Calculated properties

With r2SCAN+SOC, we obtain for SnPt₂STe₃Se₂ in Cm (remark: doubtful: it includes the strain energy of another functional's geometry) a ΔH_mix relative to SnPt₂SSe₅ (Cm) and SnPt₂STe₅ (Cm) of 23.96 meV per atom.
Calculations on SnPt2STe2Se3 in Cm with PET-MAD-S 1.6 (machine-learned potential) (remark: doubtful: it includes the strain energy of another functional's geometry) yield a ΔH_mix relative to SnPt₂SSe₅ (Cm) and SnPt₂STe₅ (Cm) of -0.886 meV per atom.
With HSE06+D3(BJ), we obtain for SnPt2STe4Se in Cm (remark: doubtful: it includes the strain energy of another functional's geometry) a ΔH_mix relative to SnPt₂SSe₅ (Cm) and SnPt₂STe₅ (Cm) of 0.943 meV per atom.